DFT results

According to PET-OMat-S+D3(BJ) (machine-learned potential), FeB2 (space group Pnma) (-2% biaxial strain in the (010) plane) has a lowest optical phonon frequency at Γ (imaginary shown as negative) of 259.2 cm⁻¹.
According to SevenNet-0 (machine-learned potential), MgZnSi₄O₁₀ (space group Amm2, #38) has a lowest optical phonon frequency at Γ (imaginary shown as negative) of 119.6 cm⁻¹.
At the DFT-PBE level, half-Heusler YNiBi shows a lowest optical phonon frequency at Γ (imaginary shown as negative) of 143.6 cm⁻¹.
At the SevenNet-0 (machine-learned potential) level, LiGaHf₂O₆ (space group P4/mmm, #123) shows a lowest optical phonon frequency at Γ (imaginary shown as negative) of -268.5 cm⁻¹.
According to PET-MAD-S 1.6 (machine-learned potential), CuAu-I ordered In₀.₅Ga₀.₅As (space group P-4m2, #115) (under an applied pressure of 3 GPa) has a lowest optical phonon frequency at Γ (imaginary shown as negative) of 61.33 cm⁻¹.
According to DFT (r2SCAN), B2NP (space group P3m1) (+1% uniaxial strain along [1-100]) has a lowest optical phonon frequency at Γ (imaginary shown as negative) of 285.6 cm⁻¹.
According to DFT-PBEsol, ordered Hf₀.₅Ti₀.₅N (space group P4/mmm, #123) has a lowest optical phonon frequency at Γ (imaginary shown as negative) of 207.5 cm⁻¹.
According to DFT-PBEsol, In₂GaAlO₄ (space group P-3m1, #164) has a lowest optical phonon frequency at Γ (imaginary shown as negative) of 43.69 cm⁻¹.
According to DFT-PBEsol, In₂GaSb₃ (space group P3m1, #156) has a lowest optical phonon frequency at Γ (imaginary shown as negative) of 22.84 cm⁻¹.
At the EAM (force field) level, Pt₂CuAl₆ (space group I4/mmm, #139) (+0.75% biaxial strain parallel to (001)) shows a lowest optical phonon frequency at Γ (imaginary shown as negative) of -33.48 cm⁻¹.
At the SevenNet-0 (machine-learned potential) level, Ge2InNbO6 (space group Amm2) shows a lowest optical phonon frequency at Γ (imaginary shown as negative) of 66.04 cm⁻¹.
At the PBE+D3(BJ) level, PbCdI₄ (space group P3m1, #156) (+3.6% biaxial strain parallel to (0001)) shows a lowest optical phonon frequency at Γ (imaginary shown as negative) of 16.63 cm⁻¹.
According to GFN1-xTB (tight binding), a two-dimensional crystal of NbWS₄ (biaxial in-plane strain ε = -1.5%) has a lowest optical phonon frequency at Γ (imaginary shown as negative) of 112.6 cm⁻¹.
According to DFT-PBE, ZrSiS (space group P4/nmm, #129) (uniaxial strain ∥ [100]: +0.8%) has a lowest optical phonon frequency at Γ (imaginary shown as negative) of 124.7 cm⁻¹.
According to PET-OMAD-S (machine-learned potential), HfZrSi2O8 (space group C222) (+0.5% uniaxial strain along [100]) has a lowest optical phonon frequency at Γ (imaginary shown as negative) of 103.4 cm⁻¹.
According to DFT-PBE, a two-dimensional crystal of MoS₂ (in-plane uniaxial ε = +0.8%, ⊥ shortest lattice translation) has a lowest optical phonon frequency at Γ (imaginary shown as negative) of 274.5 cm⁻¹.
According to PBE+D3(BJ), Sc₂Se₃ (space group R-3m, #166) has a lowest optical phonon frequency at Γ (imaginary shown as negative) of 68.12 cm⁻¹.
According to DFT-PBE, Na₂YAuF₆ (space group Fm-3m, #225) has a lowest optical phonon frequency at Γ (imaginary shown as negative) of -125.5 cm⁻¹.
At the PET-MAD-S 1.6 (machine-learned potential) level, WC-type MoN (ε_biax = +2.4% in the (0001) plane, all other strains zero) shows a lowest optical phonon frequency at Γ (imaginary shown as negative) of 286.8 cm⁻¹.
According to PET-OMAD-S (machine-learned potential), InGa₃Al₃Sb₇ (space group Cm, #8) has a lowest optical phonon frequency at Γ (imaginary shown as negative) of 37.93 cm⁻¹.
At the DFT-PBE level, Cs4I3Br (space group Im-3m) (at 1.5 GPa) shows a lowest optical phonon frequency at Γ (imaginary shown as negative) of 22.10 cm⁻¹, an orientationally averaged electronic relative permittivity εr,∞ of 3.370, a directionally averaged long-wavelength refractive index of 1.836 and a linear birefringence (e-ray index minus o-ray index) of 0.000.
At the MACE-MPA-0 (machine-learned potential) level, In5AlN5P (space group P3m1) shows a lowest optical phonon frequency at Γ (imaginary shown as negative) of 32.84 cm⁻¹.
According to PBE+D3(BJ), PbSiCl₆ (space group P312, #149) has a lowest optical phonon frequency at Γ (imaginary shown as negative) of -39.59 cm⁻¹.
At the PET-MAD-S 1.6+D3(BJ) (machine-learned potential) level, PTaF₈ (space group Cmmm, #65) shows a lowest optical phonon frequency at Γ (imaginary shown as negative) of -257.6 cm⁻¹.